{"compound": "Ca5Ta4O15", "space_group": "P-3c1", "method": "r2SCAN meta-GGA", "modulus of rigidity [GPa]": 85, "modulus of elasticity in tension [GPa]": 215}
{"compound": "Mg6SeS5", "space_group": "C2/m", "method": "the study of doping limits (r2SCAN, against HSE06's band edges)", "depth of the n-type pinning level below the bottom of the conduction band [eV]": 0.05, "lowest Fermi level attainable by p-type doping, referenced to the VBM [eV]": 0.23}